Si-H bond cleavage in SiH2(GeH3)-H (SiGe cluster model) by aqueous HF2⁻, 3 further explicit waters, etchant at 1 mol/L, associative path
functional: LC-ωPBE-D3(BJ)/SMD//B3LYP-D4
remark: this method missed its lab check
ΔG_RC relative to isolated reactants (T = 25 °C): 29.9 kJ mol⁻¹
relative Gibbs energy of TS1 (Si-F formation, 25 °C, separated reactants taken as zero): 69.0 kJ mol⁻¹
G(adduct intermediate) − G(separated reactants) at 25 °C: 64.2 kJ mol⁻¹
relative Gibbs energy of TS2 (Si-H cleavage and H transfer, 25 °C, separated reactants = 0): 78.4 kJ mol⁻¹
ΔG of the product complex vs. separated reactants (25 °C): -41.5 kJ mol⁻¹